Simulation summary

## TiNiSi (P-62m, hexagonal)
r²SCAN+rVV10 results
ΔEf: -0.84 eV per atom

## V2Ru3Zn (P4/mmm, tetragonal), -2.4% [001] uniaxial strain
BEEF-vdW results
electronic DOS in a window of about ±0.2 eV centered on the Fermi energy: 0.758 states/eV per atom